Calculated properties

compound; space group; case; method; remark; result
germanium-I(111) surface; -; d_slab = 6.6 Å, hydrogen termination; PBEsol; -; valence band maximum below the vacuum level 4.61 eV
SrAg2Si2 (strontium silver silicide); I4/mmm; (100) facet, 4.4 Å thick; vdW-DF-C09; -; work function Φ 3.37 eV
ordered AlP0.75Sb0.25; Amm2; neutral antimony-on-aluminum antisite defect (next to 2 P and 2 Sb), 32-atom supercell, elemental reference states; LAK; doubtful: it includes the strain energy of another functional's geometry; E_form 3.40 eV
ordered Sc0.5In0.5N; P4/mmm; -; PBE; -; calculated Eg 0.41 eV